Calculated properties

| crystal | symmetry | theory | result |
|---|---|---|---|
| C6H5BrN2 | P2_1/c, No. 14 | r2SCAN+rVV10 | average Bader charge of C 0.36 e; average Bader charge of H 0.24 e; average Bader charge of N -1.31 e; average Bader charge of Br -0.72 e |
| KCaP | P4/nmm | r2SCAN + spin-orbit coupling | magnitude of the valence-band spin splitting 0.00 meV; VB spin-splitting coefficient α 0.00 eV Å; spin splitting of the conduction band 0.00 meV; conduction-band spin-splitting coefficient α 0.00 eV Å |
| CaZnGe2O6 | C2/c | r2SCAN | bulk-to-shear modulus ratio 1.99; v_l 5.62 km/s; shear-wave speed c_s 3.08 km/s; average sound speed v_avg 3.44 km/s; Debye temperature 431 K; minimum lattice thermal conductivity κ_min 1.2 W/m·K |
| Cs4MnSbCl12 | P4/mmm, No. 123 | r2SCAN+U+rVV10 shifted to the HSE06 gap | n_⊥c (λ = 589 nm) 1.92; refractive index at 589 nm for light polarized along c 2.04 |
| CsTl2NbS4 | I-42m, No. 121 | r2SCAN+rVV10 shifted to the HSE06 gap | refractive index extrapolated to infinite wavelength 2.41; ε_inf 5.80; refractive index at a wavelength of 589 nm 2.59; Δn (long-wavelength limit) 0.217; optical anisotropy Δn (589 nm) 0.280; ν_d 9.8 |
| La2RhPd4Sb3 | P-4m2, No. 115 | r2SCAN | interband part of Im ε(ω) at a photon energy of 0.5 eV 53; interband part of Im ε(ω) at a photon energy of 0.75 eV 39; interband part of Im ε(ω) at a photon energy of 1 eV 30; interband part of Im ε(ω) at a photon energy of 1.25 eV 21; interband part of Im ε(ω) at a photon energy of 1.5 eV 19; interband part of Im ε(ω) at a photon energy of 2 eV 12 |
| Zr3NbV8 | R3m, No. 160 | r2SCAN | NN V–V separation 2.56 Å; Zr–V nearest-neighbor distance 2.97 Å; Nb–V nearest-neighbor distance 2.99 Å |
| SrGa2 | Imma, No. 74 | r2SCAN | formation enthalpy -0.55 eV per atom |
| La2Rh3IrAs4 | P-4m2, No. 115 | r2SCAN | average volume of lanthanum atoms by Bader partitioning 20.5 Å³; average volume of rhodium atoms by Bader partitioning 18.1 Å³; average volume of iridium atoms by Bader partitioning 21.0 Å³; average volume of arsenic atoms by Bader partitioning 17.4 Å³ |
| La8P3SeS4 | R-3m, No. 166 | r2SCAN+rVV10 | calculated band gap 0.00 eV |
| CsLiInBr3 | P21/m | r2SCAN + spin-orbit coupling | magnitude of the valence-band spin splitting 0.00 meV; VB spin-splitting coefficient α 0.00 eV Å; spin splitting of the conduction band 0.00 meV; conduction-band spin-splitting coefficient α 0.00 eV Å |
| LaRhF7 | P2_1/c, No. 14 | r2SCAN | bulk-to-shear modulus ratio 1.71; v_l 3.97 km/s; shear-wave speed c_s 2.28 km/s; average sound speed v_avg 2.53 km/s; Debye temperature 301 K; minimum lattice thermal conductivity κ_min 0.76 W/m·K |